First-principles data

When K4OBr2 in I4/mmm is calculated with HSEsol+SOC, the theoretical smallest direct gap is 2.163 eV.